DFT results

With r2SCAN molecular dynamics, we obtain for one impact of a neutral 35 eV Ar atom on Mo(110)(2×1)-O at half-monolayer coverage, threefold-hollow sites (incident along the normal, aimed at a point 0.1 Å from the middle of the widest gap between the top atoms, on a line that passes 1.57 Å from Mo 0.1 Å below the top and 1.60 Å from Mo 0.1 Å below the top, slab at 0 K) (remark: one trajectory, not a mean) an Ar projectile depth at deepest penetration (from the topmost host atom, positive downward) of 0.66 Å, a closest-approach distance r_min of the projectile to any molybdenum atom of 1.75 Å, a closest-approach distance r_min of the projectile to any oxygen atom of 2.65 Å, a maximum E_recoil over all Mo atoms of the slab of 5.69 eV and a maximum E_recoil over all O atoms of the slab of 0.55 eV.
Calculations on one impact of a neutral 50 eV Ar atom on GaN(0001) with 0.75 ML Cl (three per four top-layer Ga atoms) (incident along the normal, aimed at a point 0.1 Å from the highest atom, which is Cl, on a line that passes 0.13 Å from Cl 2.1 Å above the top and 0.40 Å from Ga at the top, slab at 0 K) with r2SCAN molecular dynamics (remark: one trajectory, not a mean) yield an Ar projectile depth at deepest penetration (from the topmost host atom, positive downward) of -2.98 Å, a closest-approach distance r_min of the projectile to any chlorine atom of 1.35 Å, a closest-approach distance r_min of the projectile to any gallium atom of 3.12 Å, a maximum E_recoil over all N atoms of the slab of 2.60 eV, a maximum E_recoil over all Ga atoms of the slab of 28.83 eV and a maximum E_recoil over all Cl atoms of the slab of 26.37 eV.
Calculations on one impact of a neutral 25 eV Ar atom on silicon (111) capped with OH, one group per top silicon atom (incident along the normal, aimed at a point 0.1 Å from the highest Si atom, on a line that passes 0.70 Å from H 2.1 Å above the top and 0.18 Å from O 1.7 Å above the top, slab at 0 K) with r2SCAN molecular dynamics (remark: one trajectory, not a mean) yield an Ar projectile depth at deepest penetration (from the topmost host atom, positive downward) of -2.56 Å, a closest-approach distance r_min of the projectile to any hydrogen atom of 1.66 Å, a closest-approach distance r_min of the projectile to any oxygen atom of 1.61 Å, a closest-approach distance r_min of the projectile to any silicon atom of 2.94 Å, a maximum E_recoil over all Si atoms of the slab of 15.19 eV and a maximum E_recoil over all O atoms of the slab of 5.32 eV.